## α-cristobalite SiO2(101) slab with single (Q3) silanols at a coverage of 4.9 nm⁻², C atom (in C4H11NSi; bonded to 3 H and N; one of 2 alike) of the adsorbed product of the step O-SiMe2(NMe2)* + H → O-SiMe(NMe2)(CH2)* + H2 (earlier: SiMe2(NMe2)2 binds at O-H and loses NMe2 as HNMe2), coverage 0.61 per nm²
HSE06 ΔSCF on r2SCAN+rVV10 geometries results
remark: its lab check passed, but had no case like this; the product may have lower forms
BE(C 1s) relative to E_vac of the surface prior to adsorption (single-line experimental calibration): 291.23 eV

## bare Ru(0001) surface, C atom (in C6H18N3Si; bonded to 3 H and N; C-N 1.48 Å; one of 5 alike) of reacted SiH(NMe2)3 (split into C6H18N3Si (on Ru) and H (on Ru)), coverage 0.99 per nm²
RPBE ΔSCF on r2SCAN+rVV10 geometries results
remark: its lab check passed, but had no case like this; other products may be lower
binding energy Eb of the carbon 1s level with respect to the Fermi energy after calibration to one experimental line: 285.38 eV

## gaseous tricarbonyl(1,3-cyclohexadiene)ruthenium (Ru(chd)(CO)3), C atom (bonded to 2 H and 2 C; one of 2 alike), isolated molecule
r2SCAN ΔSCF on r2SCAN+rVV10 geometries results
remark: its lab check passed, but lacked some of these elements
binding energy Eb of the carbon 1s level with respect to the vacuum level on a scale anchored to one measured peak: 290.60 eV
C 1s BE shift from C with 4 bonded H neighbors in CH4 vapor: -0.24 eV
C 1s initial-state shift vs. C bound to 4 H in CH4(g): 0.89 eV
C 1s BE shift due to final-state effects, referenced to C with 4 bonded H neighbors in CH4 vapor: -1.13 eV

## surface-hydroxylated m-HfO2(-111) (2.3 OH_t and 2.3 OH_br per nm²), C atom (bonded to 2 H, C and Zn, and to Hf of the surface) of intact adsorbed ZnEt2, coverage 0.76 per nm²
r2SCAN ΔSCF on r2SCAN+rVV10 geometries results
remark: its lab check passed, but had no case like this
BE(C 1s) relative to E_vac of the surface prior to adsorption (single-line experimental calibration): 288.68 eV

## bare W(110) surface, C atom (in C5H5Ru; bonded to H, 2 C and Ru; one of 5 alike) of the adsorbed product of the step RuCp2 → Ru(C5H5)* + C5H5*, coverage 0.88 per nm²
r2SCAN ΔSCF on r2SCAN+rVV10 geometries results
remark: its lab check passed, but had no case like this; the product may have lower forms
binding energy Eb of the carbon 1s level with respect to the Fermi energy after calibration to one experimental line: 284.31 eV

## OH-terminated amorphous Al2O3 (7.2 OH nm⁻²), C atom (in a molecule with no bond to the surface; bonded to H, C and S; one of 2 alike) of intact adsorbed thiophene, coverage 0.90 per nm²
PBEsol ΔSCF on r2SCAN+rVV10 geometries results
remark: its lab check passed, but had no case like this; one small patch, and a learned potential made the glass; the surface is metastable, as it has a lower form; a bond of the surface opens
BE(C 1s) relative to E_vac of the surface prior to adsorption (single-line experimental calibration): 289.91 eV

## Ir(111), with a quarter layer of O in fcc hollows (2×2), C atom (bonded to 3 H and Si; C-Si 1.86 Å; one of 5 alike) of intact adsorbed SiMe3(NHSiMe3), coverage 0.98 per nm²
PBEsol ΔSCF on r2SCAN+rVV10 geometries results
remark: its lab check passed, but had no case like this
binding energy Eb of the carbon 1s level with respect to the Fermi energy after calibration to one experimental line: 283.52 eV

## p(2×1)-O/Mo(110) (0.5 ML, threefold hollow), C atom (in C2F3O2; bonded to 2 O and C) of reacted CF3COOH (split into C2F3O2 (on Mo) and H (on Mo)), coverage 0.89 per nm²
r2SCAN ΔSCF on r2SCAN+rVV10 geometries results
remark: its lab check passed, but had no case like this; other products may be lower
binding energy Eb of the carbon 1s level with respect to the Fermi energy after calibration to one experimental line: 287.48 eV

## bare NiAl(110), C atom (bonded to 2 H, N and C) of intact adsorbed HNEtMe, coverage 1.08 per nm²
r2SCAN ΔSCF on r2SCAN+rVV10 geometries results
remark: its lab check passed, but had no case like this; the hole is probably overscreened in this small cell
binding energy Eb of the carbon 1s level with respect to the Fermi energy after calibration to one experimental line: 286.06 eV

## fluorine-passivated Si(100)-2×1 surface with a single F on every dimer atom, C atom (bonded to 3 H and N; one of 2 alike) of intact adsorbed SiMe3(NMe2), coverage 0.85 per nm²
PBEsol ΔSCF on r2SCAN+rVV10 geometries results
remark: its lab check passed, but had no case like this
BE(C 1s) relative to E_vac of the surface prior to adsorption (single-line experimental calibration): 291.95 eV

## hydroxylated wurtzite ZnO(0001), with 5.6 bridging OH per nm², C atom (in C2H5Zn; bonded to 3 H and C) of the adsorbed product of the step O-H* + ZnEt2 → O-ZnEt* + C2H6, coverage 0.92 per nm²
HSE06 ΔSCF on r2SCAN+rVV10 geometries results
remark: its lab check passed, but had no case like this; the slab has an unscreened polarization field; the slab's own field lowers the top's lines by roughly 0.2 eV against the substrate's; the product may have lower forms
BE(C 1s) relative to E_vac of the surface prior to adsorption (single-line experimental calibration): 288.28 eV

## OH-terminated amorphous InGaZnO4 (6.9 OH nm⁻²), C atom (bonded to 3 H and C; one of 3 alike) of intact adsorbed GaEt3, coverage 0.86 per nm²
HSE06 ΔSCF on r2SCAN+rVV10 geometries results
remark: its lab check passed, but had no case like this; one small patch, and a learned potential made the glass; the surface is metastable, as it has a lower form
BE(C 1s) relative to E_vac of the surface prior to adsorption (single-line experimental calibration): 289.28 eV